Simulation summary

Ge dangling bond back-bonded to three Ge atoms, plus added F, near the nitrided GeO2/Ge(001) interface, Ge side of interface 2, d = 0.9 Å; hybrid DFT (HSE06) (remark: one site in one model); net spin moment, q = -2 0.00 Bohr magnetons; d(F–Ge), shortest bond of the F atom, q = -2 1.830 Å; IAO charge of the F atom, charge state -2 -0.58 e
C vacancy with added 3 H near the interface of SiO2 on the polar faces of 4H-SiC, 3.8 Å into the 4H-SiC from its (0001) silicon-face interface with SiO2 (interface 1); hybrid DFT (HSE06) (remark: one site in one model); net spin moment, q = -1 0.00 Bohr magnetons
a Ga vacancy with added 3 H near the interface of amorphous Al2O3 on amorphous InGaZnO4, 2.2 Å into the amorphous InGaZnO4 from interface 1; hybrid DFT (HSE06) (remark: one site in one model); net spin moment, q = +4 2 Bohr magnetons; largest Hirshfeld atomic magnetic moment, on O, in charge state +4 1.01 Bohr magnetons
NH-decorated O vacancy near the interface of amorphous Al2O3 on a MoS2 monolayer, a-Al2O3 side of interface 1, d = 1.5 Å; HSE06+D3(BJ) (remark: one site in one model); net spin moment, q = +1 1 Bohr magnetons; largest Hirshfeld atomic magnetic moment, on N, in charge state +1 0.78 Bohr magnetons
V_O near the a-La2O3/a-SiO2 interface, d = 1.6 Å from interface 1 into a-SiO2, local coordination 2 × Si; hybrid DFT (HSE06) (remark: one site in one model); net spin moment, q = +1 1 Bohr magnetons; d_min(Si–Si) across the vacancy, q = +1 3.75 Å; largest Hirshfeld atomic magnetic moment, on Si, in charge state +1 0.58 Bohr magnetons
one B atom on free-standing monolayer 1H-WSe2 with two Se vacancies, one in each face and as close as they can be, permeation TS; r2SCAN+rVV10 (remark: bonds of the sheet break open); total spin magnetic moment 1 Bohr magnetons
O interstitial near the interface of SiO2 and Si0.75Ge0.25(110) strained to Si, 3.3 Å inside a-SiO2 from interface 1, Si coordination number 2 (q = 0) and 2 (q = -2); hybrid DFT (HSE06) (remark: one site in one model; its rebonding leaves an atom further out short of a bond); net spin moment, q = -2 0.00 Bohr magnetons; d(O–Si), shortest bond of the O atom, q = -2 1.623 Å; IAO charge of the O atom, charge state -2 -0.91 e
O interstitial near the Al2O3–Ge(001) interface, 1.5 Å into the Ge from interface 2, the lower (001) face of Ge against Al2O3, bonded to 2 Ge at charge 0, bonded to 1 Al + 2 Ge at charge -2; hybrid DFT (HSE06) (remark: one site in one model); net spin moment, q = -1 1 Bohr magnetons; d(O–Ge), shortest bond of the O atom, q = -1 1.822 Å; IAO charge of the O atom, charge state -1 -0.81 e; largest Hirshfeld atomic magnetic moment, on Ge, in charge state -1 0.36 Bohr magnetons
Cl-decorated As vacancy near the Al2O3 interface on the As-terminated In0.5Ga0.5As(001) surface, 1.1 Å below the upper Al2O3/As-terminated In0.5Ga0.5As(001) interface (interface 1), in the In0.5Ga0.5As; hybrid DFT (HSE06) (remark: one site in one model); net spin moment, q = +1 1 Bohr magnetons; d(Cl–Al), shortest bond of the Cl atom, q = +1 2.153 Å; IAO charge of the Cl atom, charge state +1 -0.28 e; largest Hirshfeld atomic magnetic moment, on Ga, in charge state +1 0.40 Bohr magnetons
near-interface V_O–N complex for La-doped HfO2/SiO2 on Si(001), 0.2 Å into a-HfO2 from interface 2 (first SiO2-HfO2 interface); hybrid DFT (HSE06) (remark: one site in one model); net spin moment, q = +1 0.00 Bohr magnetons; d(N–O), shortest bond of the N atom, q = +1 1.629 Å; IAO charge of the N atom, charge state +1 -0.61 e
Sr_i in amorphous Si2N2O, charge state 0, ground-state site in each structural model, averaged over models; DFT (r2SCAN) (remark: a learned potential made the glass; the guest binds to a flaw of the glass in some cells); total magnetic moment 0.0 Bohr magnetons
near-interfacial As vacancy in the Al2O3/InAs(001) heterostructure (In-terminated substrate), d = 2.0 Å from interface 1 on the InAs side, upper InAs (001) face with cation termination contacting Al2O3, 4×In coordination; hybrid DFT (HSE06) (remark: one site in one model); net spin moment, q = -2 1 Bohr magnetons; d_min(In–In) across the vacancy, q = -2 2.95 Å; largest Hirshfeld atomic magnetic moment, on In, in charge state -2 0.19 Bohr magnetons